Simulation summary

compound & case & theory & remark & dissociation energy D_0 [eV] \\
\hline
gas-phase dissociation SrCp2⁺ → SrCp⁺ + Cp & - & ωB97M-V//ωB97X-D3(BJ) & not checked against measurements & 1.19 \\
gas-phase fragmentation [WOBr4]⁺ (rearranged structure) → [WBr4]⁺ + O & - & ωB97M-V//ωB97X-D3(BJ) & not checked against measurements & 4.23 \\
gas-phase dissociation CF3OCF=CF2⁺ → CF2CFO + CF3⁺ & parent molecule: perfluoro(methyl vinyl ether) & ωB97M-V//ωB97X-D3(BJ) & not checked against measurements & 1.91 \\
breakup of the free negative ion Li(OH)⁻ into separated Li and OH⁻ fragments & - & ωB97M-V//ωB97X-D3(BJ) & not checked against measurements; more diffuse functions might bind the anion more & 2.75 \\
the gas-phase dissociation GaH2(AsH3)⁺ → GaH2 + AsH3⁺ & - & ωB97M-V//ωB97X-D3(BJ) & not checked against measurements & 4.08 \\
fragmentation of gaseous WFCl3⁺ to WFCl2⁺ and a neutral Cl atom & - & ωB97M-V//ωB97X-D3(BJ) & not checked against measurements; a ground state's spin is unsure & 3.81 \\
the gas-phase dissociation TaCl4(NC4H8)⁻ → TaCl3(NC4H8) + Cl⁻ & ligand: pyrrolidino & ωB97M-V//ωB97X-D3(BJ) & not checked against measurements & 2.34 \\
the gas-phase dissociation TiCl3(NEt2)⁻ → TiCl2(NEt2) + Cl⁻ & - & ωB97M-V//ωB97X-D3(BJ) & not checked against measurements & 2.71 \\
gas-phase process CF3OCHF2⁻ → CF3O⁻ + CHF2 (parent anion made up of loosely bound fragments) & parent molecule: difluoromethyl trifluoromethyl ether & ωB97M-V//ωB97X-D3(BJ) & not checked against measurements & 0.50 \\
gas-phase dissociation NEt2⁻ → NEt + C2H5⁻ & parent molecule: diethylaminyl radical & ωB97M-V//ωB97X-D3(BJ) & not checked against measurements & 4.05 \\
the gas-phase dissociation GeCl3⁻ → GeCl2 + Cl⁻ & - & ωB97M-V//ωB97X-D3(BJ) & not checked against measurements & 2.17 \\
gas-phase dissociation GaCl2(OMe)⁻ → GaCl2 + OCH3⁻ & - & ωB97M-V//ωB97X-D3(BJ) & not checked against measurements & 3.64 \\
V(OH)2⁻(g) → V(OH)⁻(g) + OH(g) & - & ωB97M-V//ωB97X-D3(BJ) & not checked against measurements; a ground state's spin is unsure; spin-contaminated & 4.67 \\
the gas-phase dissociation AlF3⁺ → AlF2 + F⁺ & - & ωB97M-V//ωB97X-D3(BJ) & not checked against measurements; unsure, as CCSD(T) disagrees & 9.92 \\
unimolecular decomposition of the isolated Fe(CO)3(PH3) cation to Fe(CO)3 + PH3⁺ & - & ωB97M-V//ωB97X-D3(BJ) & not checked against measurements; a ground state's spin is unsure & 4.46 \\
BaO⁺ → O⁺ + Ba (gas phase) & - & ωB97M-V//ωB97X-D3(BJ) & not checked against measurements & 12.80 \\